Simulation summary

compound & case & functional & remark & charge state stable throughout the band gap of amorphous InGaZnO4 [e] \\
\hline
an O vacancy with added F near the interface of amorphous SiO2 on amorphous InGaZnO4 & 6.4 Å into the amorphous InGaZnO4 from interface 1 & HSE06 & one site in one model; shallow levels aren't counted & 1 \\
oxygen-vacancy–chlorine complex near the interface of an amorphous Al2O3 film on amorphous InGaZnO4 & z = 0.4 Å into amorphous Al2O3, with z = 0 at interface 2 & r2SCAN & one site in one model; shallow levels aren't counted & 1 \\